Computed values

Q: What does SevenNet-0 (machine-learned potential) give for Ga2Na2SSe3 (P3m1) (remark: doubtful: it includes the strain energy of another functional's geometry)?
A: The formation energy is -0.22 eV/atom.